Simulation summary

Task: estimate the hybrid DFT (HSE06) result for Ca vacancy in Ca2Al2O5 (space group Ima2).
Answer: ZPL (e⁻ capture at q = -1) 4.55 eV, Franck-Condon shift dFC for capture of an electron by a center of charge -1 1.22 eV, mean phonon energy Eph for capture of an electron by the -1 charge state 68 meV, lower bound on the Huang–Rhys factor S for electron capture in charge state -1 18.0, classical electron capture barrier ΔEb (initial charge -1) 2.29 eV and luminescence band maximum for radiative capture of an electron by the defect with charge -1 3.34 eV

Q: What does DFT (r2SCAN) give for the (110) surface of CaVO3 (space group C2/m) (ending in half a plane of O over V)?
A: The WF is 5.8 eV.

Q: What does DFT (r2SCAN) give for hexagonal gallium(III) sulfide (space group P61, no. 169)?
A: The shortest Ga–S bond length is 2.20 Å.

Q: What does DFT (r2SCAN) give for the (001) surface of tetragonal BaO2 (space group I4/mmm) (ending in O over Ba)?
A: The direction-averaged surface stress (tensile positive) is 1.1 N/m.

Task: estimate the DFT (r2SCAN) result for the (100) surface of MgBeO2 (space group Pna21) (ending in MgO over Be, from the bulk band edges).
Answer: conduction band minimum below the vacuum level 0.5 eV

Q: What does DFT (r2SCAN) give for a neutral iridium-site vacancy in CaCu3Ir4O12 (space group Im-3, no. 204) (Ir-rich growth conditions)?
A: The formation enthalpy is 1.6 eV.

Q: What does DFT (r2SCAN) give for HP-bismuth oxide (10-10) (terminated by O over O, from the bulk band edges)?
A: The conduction band minimum below the vacuum level is 3.5 eV.

Q: What does DFT (r2SCAN) give for the (001) face of moganite (silica) (terminated by O over Si)?
A: The displacement of surface oxygen atoms away from the middle of the slab is -0.09 Å.

Task: estimate the DFT (r2SCAN) result for the (101) surface of Ba4Zr3TiO12 (space group P4/mmm) (ending in half a plane of BaO over TiO2, from the bulk band edges).
Answer: conduction band minimum below the vacuum level 3.3 eV

Q: What does r2SCAN with HSE06 band edges give for magnesium on the lithium site in KLi4NbO5 (space group P-1, no. 2) (most favourable growth environment for this defect, position 2i, (x, y, z) = (0.16, -0.0, 0.38))?
A: The defect formation energy with EF halfway between the VBM and CBM is -0.11 eV.

Task: estimate the DFT (r2SCAN) result for Rb2PaF7 (10-1) (space group C2/c, no. 15) (terminated by F over Rb).
Answer: displacement of surface fluorine atoms away from the middle of the slab -0.09 Å

Task: estimate the DFT (r2SCAN) result for a configurationally random alloy of SnxHf1−xO2 (x = 0.619) (space group P42/mnm, no. 136).
Answer: volume 12 A^3/atom

Q: What does DFT (r2SCAN) give for interstitial palladium (Pd_i) diffusion in germanium dioxide (GeO2) (space group P42/mnm, no. 136) (rutile, q = +2)?
A: The migration barrier Em in the [0 0 1] direction is 0.88 eV and the Em (3D, upper bound) is 1.54 eV.

Task: estimate the DFT (r2SCAN) result for Sr3MnN4 (100) (space group P1, no. 1) (terminated by Sr over 2 N).
Answer: WF 2.3 eV

Task: estimate the DFT (r2SCAN) result for the (132) surface of Ca13Rh2 (space group P-1) (ending in 3 Ca (out of Ca13Rh2) over Ca10Rh2 (out of Ca13Rh2) and Ca13Rh2).
Answer: WF 2.6 eV

Task: estimate the r2SCAN+rVV10 result for the (011) surface of BaSnS3 (space group Pnma) (ending in Ba over S, from the bulk band edges).
Answer: IP 5.3 eV